We ran r²SCAN+rVV10, averaged at 300 K on lithium metagallate (space group No. 26) and found that its mean hole mass is 2.76 mₑ.

We ran DFT (PBE) on the (112) surface of Th2Ga (space group I4/mcm) and found that its work function is 3.3 eV.

When OsPZr (space group No. 189) is calculated with r2SCAN meta-GGA, the volume is 15 Å³ per atom.

When the (311) face of Nb2TcW (space group No. 225) is calculated with r²SCAN+rVV10, the surface energy is 3.7 J/m².